Simulation summary

At the r2SCAN+U+rVV10 level, K3TiCl6 (P21/c) shows an effective density of valence states at 300 K of 5.6e+20 per cm³, a distance to the next valence band of its spin of 0.00 eV and a distance to the valence top of the other spin of 1.69 eV. According to r2SCAN, YAcPuO6 (P-31c) has an effective density of valence states at 300 K of 5.3e+20 per cm³, a distance to the next valence band of its spin of 0.00 eV and a distance to the valence top of the other spin of 1.24 eV.